{"compound": "gaseous HtBu-amd⁺", "system": "doublet, cation of: N,N'-di-tert-butylacetamidine", "method": "ωB97X-D3(BJ)", "lowest integrated Hirshfeld spin density on a single CH3 group": 0.00, "highest Hirshfeld spin population on one CH3 group": 0.07, "lowest Hirshfeld spin population on one C atom that bears no H": 0.00, "highest Hirshfeld spin population on one C atom that bears no H": 0.05, "Hirshfeld spin population ρs of the N center without bonds to H": 0.69, "unpaired spin population on the NH group from Hirshfeld analysis": 0.03}
{"compound": "hexagonal Sn3CuZr5", "space_group": "P63/mcm, #193", "system": "at the r2SCAN equilibrium geometry", "method": "r2SCAN+SOC", "ρλ along the a axis at constant λ [×10⁻¹⁶ Ω m²]": 37.5, "resistivity–mean free path product for transport along c, constant-λ approximation [×10⁻¹⁶ Ω m²]": 11.1, "resistivity-mean free path product ρλ in the constant-λ approximation (from the orientationally averaged conductivity) [×10⁻¹⁶ Ω m²]": 20.9}
{"compound": "dissociation step [AlCl2(H2O)4]⁺ = [AlCl2(OH)(H2O)3] + H⁺ (aqueous)", "method": "LC-ωPBE-D3(BJ)/SMD//B3LYP-D4 with no outer waters and a literature proton hydration energy", "remark": "the same calculation in ωB97M-V/SMD missed its lab check; the method's mean absolute error on like measurements is 4.1 log units; a structure keeps a stray imaginary mode", "acidity constant pK_a at 25 °C": 4.1}
{"compound": "the gas-phase reaction SiEtF3 → SiF3 + Et", "method": "r2SCAN-D4//PBE0-D3(BJ)", "bond dissociation energy at 298 K (as an enthalpy) [kJ/mol]": 375.0}
{"compound": "polar orthorhombic (Pca21) Hf0.5Zr0.5O2 with Ga on 6.25% of the cation sites and compensating vacancies on 1.56% of the O sites", "system": "ε = 0% (biaxial), (001) film, Hf15Zr15Ga2O63 SQS supercell, uniform P reversal along the tetragonal-mediated path", "method": "r2SCAN+rVV10", "remark": "this method missed its lab check; real films switch at far lower fields", "intrinsic switching field from the maximum slope of the energy path, forward [MV/cm]": 7.3, "intrinsic coercive field from the maximum slope of the switching path, backward [MV/cm]": 4.6}
{"compound": "adlayer of CuCp on Cu(111)", "system": "simulation cell of 1.41 nm² in the surface plane", "method": "RPBE//rev-vdW-DF2", "remark": "not checked against measurements", "average formation energy per adsorbate at a coverage of 0.7 nm⁻², relative to bulk Cu and gas-phase CH4 and H2 [eV]": 6.90, "average formation energy per adsorbate at a coverage of 1.4 nm⁻², relative to bulk Cu and gas-phase CH4 and H2 [eV]": 7.11, "average formation energy per adsorbate at a coverage of 2.1 nm⁻², relative to bulk Cu and gas-phase CH4 and H2 [eV]": 7.25, "average formation energy per adsorbate at a coverage of 2.8 nm⁻², relative to bulk Cu and gas-phase CH4 and H2 [eV]": 7.18, "average formation energy per adsorbate at a coverage of 3.5 nm⁻², relative to bulk Cu and gas-phase CH4 and H2 [eV]": 7.38, "average formation energy per adsorbate at a coverage of 5.0 nm⁻², relative to bulk Cu and gas-phase CH4 and H2 [eV]": 7.74}
{"compound": "bare W(110) slab", "system": "reaction FC6H4NH2 → C6H5FN* + H* (by C-H scission), 10 Pa gas pressure, 1.13 nm² cell", "method": "transition-state theory on r2SCAN+rVV10", "remark": "this method missed its lab check on sticking probabilities; with estimated vibrations", "lg(A/s⁻¹) for the forward reaction of the adsorbed reactant, T = 250 °C": 13.6, "log10(k/s⁻¹) from the adsorbed state at 250 °C": 5.8}
{"compound": "chd adsorbed on Ru(0001) precovered with 1.9 C6H6 per nm²", "system": "1.59 nm² cell, chd: 1,3-cyclohexadiene", "method": "RPBE//rev-vdW-DF2", "remark": "the same calculation in rev-vdW-DF2 missed its lab check on clean surfaces", "adsorption energy (negative values indicate binding) [eV]": 0.51}
{"compound": "gas-phase reaction Ta(nPr)Cl4 → TaCl4 + nPr", "method": "a collision-limit estimate on r2SCAN-D4//PBE0-D3(BJ)", "remark": "not checked against measurements", "upper bound on log10(k∞/s⁻¹) at 200 °C": -2.3, "upper bound on log10(k∞/s⁻¹) at 300 °C": 1.6, "upper bound on log10(k∞/s⁻¹) at 400 °C": 4.3}
{"compound": "the gas-phase reaction In(NHMe)3 → In(NHMe)2 + NHMe", "method": "a collision-limit estimate on ωB97M-V//PBE0-D3(BJ)", "remark": "not checked against measurements", "upper bound on log10(k∞/s⁻¹) at 200 °C": -9.7, "upper bound on log10(k∞/s⁻¹) at 300 °C": -4.7, "upper bound on log10(k∞/s⁻¹) at 400 °C": -1.1}
{"compound": "germanium dangling bond with two Si back-bonds and one Ge back-bond near the SiO2/Si0.5Ge0.5(001) interface, Si0.5Ge0.5 relaxed", "system": "0.9 Å into the Si0.5Ge0.5 from interface 1, total charge 0, reaction: Ge• + H2 → Ge-H + H", "method": "r2SCAN+rVV10", "remark": "one path at one site in one model; the released atom ends up bonded, not free; the same calculation in HSE06 missed its lab check", "energy of the initial state with respect to the neutral dangling bond plus free H2 [eV]": -0.10, "transition-state energy relative to the isolated neutral dangling bond and gas-phase H2 [eV]": 1.26, "relative energy of the final state (zero: separated neutral dangling bond and H2 gas molecule) [eV]": 0.09, "reaction energy for infinitely separated reactants and products [eV]": 1.33}
{"compound": "bare Cu(111) versus α-cristobalite SiO2(101) with 4.9 single silanols per nm²", "system": "initial uptake of HfCl4 with no inhibitor, precursor at 10 Pa", "method": "transition-state theory on optB88-vdW//r2SCAN+rVV10 (no better than guessing on published processes)", "remark": "r2SCAN+rVV10 missed its lab check on sticking probabilities; first steps on ideal surfaces, not a film's selectivity; the limits are for a further step that takes 1 s or no time; this approach missed its lab check on selectivity; uptake on hydroxylated cristobalite may be too high", "lower limit of log10 of the uptake rate on Cu(111) over that on hydroxylated cristobalite (150 °C)": -8.1, "lower limit of log10 of the uptake rate on Cu(111) over that on hydroxylated cristobalite (250 °C)": -9.6, "lower limit of log10 of the uptake rate on Cu(111) over that on hydroxylated cristobalite (350 °C)": -10.6, "upper limit of log10 of the uptake rate on Cu(111) over that on hydroxylated cristobalite (150 °C)": 0.0, "upper limit of log10 of the uptake rate on Cu(111) over that on hydroxylated cristobalite (250 °C)": 0.0, "upper limit of log10 of the uptake rate on Cu(111) over that on hydroxylated cristobalite (350 °C)": 0.0}